- dimerized Si(100)-(2×1) with one terminal Si-H bond per dimer atom, etch step (*Si)2(*SiH)SiH + F2(g) → (*Si)(*SiH)SiHF + *SiF (F2 breaking the Si-Si back bond; biaxially strained by -2%), simulation cell of 1.14 nm²: r²SCAN+rVV10 (remark: not checked against measurements) energy change on forming the product from the separated reactants -6.80 eV
- iodine transfer from cyclo[C(CH3)(SiI)CHCHCHCH]* to the Si-terminated ZrSi2(021) surface (axes c < a < b), giving cyclo[C(CH3)(Si)CHCHCHCH]* + I*: r²SCAN+rVV10//rev-vdW-DF2 (remark: not checked against measurements) surface reaction energy ΔE, each adsorbate in its own cell -1.03 eV
- hydroxylated (0001) slab of hexagonal La2O3 bearing 10.0 OH per square nanometer of surface, reaction O-H* + WF6 → O-WF5* + HF (first ligand exchange), A = 1.20 nm² per surface cell: RPBE//r²SCAN+rVV10 (remark: not checked against measurements; other bonds change too) reaction energy ΔE, separated reactants → separated products -1.04 eV, E(adsorbed products) − E(separated reactants), before desorption -1.25 eV, energy required to desorb the gaseous product 0.21 eV
- the reaction Si3H8* → SiH3SiH2SiH2* + H* on Ru/Si-terminated CsCl-type RuSi(110) precovered with 3.1 PF3 per nm², 0.97 nm² cell: r²SCAN+rVV10//rev-vdW-DF2 (remark: not checked against measurements; an adsorbate has partly split; it may split as it lands) surface reaction energy ΔE, each adsorbate in its own cell -0.41 eV
- surface reaction AlH(CH3)2Cl* + RuCl(CO)3* ⟶ Ru(CH3)Cl(CO)3* + AlH(CH3)Cl* on the Al/Ru-terminated RuAl(110) slab: optB88-vdW//rev-vdW-DF2 (remark: this method puts whole depositions too far uphill) surface reaction energy ΔE, each adsorbate in its own cell -0.70 eV
- reaction HI* + O* → OH* + I* on Al/Cu-terminated θ-CuAl2(101): RPBE//rev-vdW-DF2 (remark: not checked against measurements) surface reaction energy ΔE, each adsorbate in its own cell -1.26 eV
- (101) face of α-cristobalite (SiO2) bearing 4.9 single silanols (≡Si–OH) per square nanometre, reaction O-SiH2(NEt2)* + N2H4 → O-SiH2(NHNH2)* + HNEt2 (co-reactant's ligand exchange; following O-H* + SiH2(NEt2)2 → O-SiH2(NEt2)* + HNEt2; the grafted Si is bonded to one O of the surface), in-plane supercell area of 1.63 nm²: RPBE//r²SCAN+rVV10 (remark: not checked against measurements; the by-product is still bonded) energy of reaction with all products still adsorbed, relative to the isolated reactants 0.65 eV, ΔE_des (gaseous product) -0.82 eV
- breakdown of CF3C(O)CC(CF3)O already adsorbed on iridium (100) into CC(CF3)O* and CF3CO*: RPBE//rev-vdW-DF2 (remark: not checked against measurements) surface reaction energy ΔE, each adsorbate in its own cell -0.41 eV
- the reaction ZrHBr3* + H* → ZrBr3* + H2* on Al-terminated D023-ZrAl3(110): r²SCAN+rVV10//rev-vdW-DF2 (remark: this method puts whole depositions too far uphill) surface reaction energy ΔE, each adsorbate in its own cell 1.19 eV
- elementary step COH* → OH* + C* on NiAl(100) with Al termination: rev-vdW-DF2 (remark: not checked against measurements) surface reaction energy ΔE, each adsorbate in its own cell -2.58 eV
- β2 phase of the otherwise clean GaAs(001)-(2×4) surface, reaction In(CH3)2* → InCH3* + CH3* (decomposition of an adsorbed fragment; the group's CH3 moves to a surface As atom that is bonded to its site, and its In atom bonds to a surface As atom that is two bonds from its site) at a threefold atom at the trench's edge and the dimer atom that it bears (Ga-CH3 and As-In(CH3)2), A = 2.55 nm² per surface cell: r²SCAN+rVV10 (remark: not checked against measurements; the surface rearranged as it relaxed) reaction energy for forming the product at the most favorable site found -0.19 eV
- bond scission CH3CH2OH* → CH3CHOH* + H* on Mo(110) bearing 1.1 coadsorbed toluene per nm², in-plane cell area 1.75 nm²: rev-vdW-DF2 (remark: not checked against measurements) surface reaction energy ΔE, each adsorbate in its own cell -0.50 eV
- CH3CH2CH* → CH3CH2C* + H* on the Si-terminated Mo5Si3(110) surface: optB88-vdW//rev-vdW-DF2 (remark: not checked against measurements) surface reaction energy ΔE, each adsorbate in its own cell -0.35 eV
- elementary step C2H4* → CH2CH* + H* at the Si/Ti-terminated (0001) surface of Ti5Si3: optB88-vdW//rev-vdW-DF2 (remark: not checked against measurements; the program warned about an electronic state) surface reaction energy ΔE, each adsorbate in its own cell -0.98 eV
- reaction AlH2(acac)* → AlH(acac)* + H* on Al/Cu-terminated η2-CuAl(001) (axes b < c < a), acac: acetylacetonate: optB88-vdW//rev-vdW-DF2 (remark: this method puts whole depositions too far uphill) surface reaction energy ΔE, each adsorbate in its own cell 0.05 eV
- amorphous In2O3 network, reaction In-O + NH3 → In-NH2 + H-O of one molecule with one In-O bond, at one representative 2.15 Å In–O bond, attacked In coordinated by 5 O, leaving O by 4 In at 99°, 102° and 107° to that bond: r²SCAN+rVV10 (remark: this method missed its lab check on reaction energies; a learned potential made the glass; other bonds change too; the search is unsure in glasses with a metal; the attacked bond doesn't fully break) energy of the product minus that of the free molecule plus the empty glass 1.56 eV
- reaction Ni(Me-amd)2* + O* → Ni(CH3NC(CH3)NCH2)(Me-amd)* + OH* on Ni(111), Me-amd: N,N'-dimethylacetamidinate: rev-vdW-DF2 (remark: this method puts whole depositions too far uphill) surface reaction energy ΔE, each adsorbate in its own cell 0.00 eV
- H-capped InP(001)-2×2, reaction In(CH3)3(g) + H* → In(CH3)2* + CH4(g) (exchange with a surface group; the molecule's C atom bonds to the surface group's H atom, and the rest of the molecule stays on the surface) at a surface P atom, a single H on every dimer, surface cell of 1.39 nm²: rev-vdW-DF2//r²SCAN+rVV10 (remark: not checked against measurements) reaction energy at the most stable site found, from separated reactants to separated products -1.63 eV, E(adsorbed products) − E(separated reactants), before desorption -1.76 eV, energy required to desorb the gaseous product 0.19 eV
- dissociation of adsorbed SiClN(CH3)2 into adsorbed SiN(CH3)2 and Cl on Ni/Si-terminated NiSi(010) (b < a < c setting): RPBE//rev-vdW-DF2 (remark: not checked against measurements) surface reaction energy ΔE, each adsorbate in its own cell 0.19 eV
- H loss from adsorbed cyclopentadienyl to give cyclo[CCHCHCHCH]* and H* on Al-terminated Ni2Al3(10-11): r²SCAN+rVV10//rev-vdW-DF2 (remark: not checked against measurements) surface reaction energy ΔE, each adsorbate in its own cell 0.00 eV
- clean (010)-oriented β-Ga2O3 surface, etch step *GaCl2 + HCl(g) → *GaCl2-Cl + H (on 1 O), where Cl is shared with Ga (HCl splitting its H-Cl bond; once the site has reacted with 2 HCl), simulation cell of 1.37 nm²: r²SCAN+rVV10 (remark: not checked against measurements; other bonds change too; the surface is metastable, as it has a lower form) energy change on forming the product from the separated reactants -1.86 eV
- the reaction SiCl4* → SiCl3* + Cl* on Si-terminated Mo3Si(110) precovered with 11.8 N per nm², 1.35 nm² cell: optB88-vdW//rev-vdW-DF2 (remark: not checked against measurements; the surface itself rearranges; the layer rearranges into a lower form than its reference; the layer rearranges into a higher form than its reference, and a lower one may exist; the layer has a lower arrangement that the search missed; may include a further rebuilding of the surface) surface reaction energy ΔE, each adsorbate in its own cell -1.81 eV
- amorphous Si4O5N2 network, reaction Si-N + HCl → Si-Cl + H-N of one molecule with one Si-N bond, avg. over 3 typical bond sites: rev-vdW-DF2 on r²SCAN+rVV10 geometries (remark: the same calculation in r2SCAN+rVV10 missed its lab check on reaction energies; a learned potential made the glass; many such bonds gave no path; at some sites the attacked bond doesn't fully break) energy of the product minus that of the free molecule plus the empty glass 0.90 eV
- hydroxylated monoclinic-phase HfO2(-111) at 2.3 terminal plus 2.3 bridging OH per nm², reaction O-H* + O-Mg(C5H5)* → (O)2Mg* + CpH (later ligand exchange; following O-H* + MgCp2 → O-Mg(C5H5)* + CpH; the grafted Mg is bonded to two O and one OH of the surface), in-plane supercell area of 1.31 nm²: HSE06-D3(BJ)//r²SCAN+rVV10 (remark: not checked against measurements) reaction energy to the separated products 2.70 eV, reaction energy with the products still adsorbed 1.37 eV, ΔE_des (gaseous product) 1.33 eV
- amorphous SiOCN network in which 11% of the atoms are hydrogen (simulation cell Si40O40N18C10H14), reaction Si-C + HBr → Si-Br + H-C of one molecule with one Si-C bond, single representative site, bond length 1.88 Å, nearest neighbors 2 O, 1 N and 1 C for the attacked Si and 2 H and 2 Si for the leaving C, whose other bonds lie at 106°, 106° and 129° to the breaking bond: r²SCAN+rVV10 (remark: this method missed its lab check on reaction energies; the glass is a bond-switching model) energy of the product minus that of the free molecule plus the empty glass 0.92 eV
- HCHO* → HCO* + H* on Ru(0001) precovered with 9.8 CO/nm², in-plane cell area 1.02 nm²: rev-vdW-DF2 (remark: not checked against measurements) surface reaction energy ΔE, each adsorbate in its own cell -0.40 eV
- otherwise hydrogen-terminated Si(110) surface, reaction Ge2H5* + H* → GeH2* + GeH4(g) (elimination from an adsorbed fragment; the group's GeH3 leaves with the other site's H, and its Ge atom bonds to that site) at two bonded surface atoms (Ge-Ge2H5 and Ge-H), in-plane supercell area of 1.25 nm²: HSE06-D3(BJ)//r²SCAN+rVV10 with a ωB97M-V cluster correction (remark: not checked against measurements) reaction energy to the separated products 1.90 eV, reaction energy with the products still adsorbed 1.68 eV, ΔE_des (gaseous product) 0.22 eV
- reaction Ta(N(CH3)2)5(NH3)* → Ta(HN(CH3)2)(N(CH3)2)4(NH2)* on N-terminated ε-TaN(10-11): RPBE//rev-vdW-DF2 (remark: this method puts whole depositions too far uphill) surface reaction energy ΔE, each adsorbate in its own cell -1.30 eV
- amorphous Si2N2O terminated with 1.7 NH2, 3.4 OH and 3.4 NH groups per nm², etch step (*N)(*O)2Si(NH2) + HF(g) + NH3(g) → (*N)(*O)SiF(NH2) + *OH + NH3(g) (HF breaking the Si-O back bond, with NH3 as the proton's relay), Si site with initial bond lengths Si-O 1.63, 1.64 Å and Si-N 1.71, 1.72 Å, breaking the 1.63 Å bond, 1.18 nm² cell: HSE06-D3(BJ)//r²SCAN+rVV10 (remark: not checked against measurements; one patch of a glass that a learned potential made; one site of one small amorphous model; the surface is metastable, as it has a lower form) reaction energy from separated reactants to separated products at the most favorable site found -0.61 eV
- splitting of surface-bound SiH2I2 into adsorbed SiHI2 and one hydrogen adatom on the silicon-terminated (111) face of CoSi2 precovered with 5.4 cobalt atoms per square nanometer, in-plane cell area 1.12 nm²: rev-vdW-DF2 (remark: not checked against measurements; an adsorbed state may be short-lived; it may split as it lands) surface reaction energy ΔE, each adsorbate in its own cell -0.68 eV
- otherwise hydrogen-terminated Ge(001) 2x1 surface, reaction PH2* + H* → PH* + H2(g) (elimination from an adsorbed fragment; the group's H leaves with the other site's H) at neighbouring atoms of two dimers in one row (Ge-PH2 and Ge-H), A = 2.56 nm² per surface cell: r²SCAN+rVV10 (remark: not checked against measurements; the path's product lies well above the lowest) ΔE_rxn (separated products) 2.03 eV
- reaction H2O* → OH* + H* on Si-terminated PtSi(011) (axes b < a < c) precovered with 15.8 Si per nm², in-plane cell area 1.58 nm²: optB88-vdW//rev-vdW-DF2 (remark: not checked against measurements; the surface itself rearranges; the layer rearranges into a lower form than its reference; an adsorbed state may be short-lived; the search may have missed a lower arrangement of the layer) surface reaction energy ΔE, each adsorbate in its own cell -1.96 eV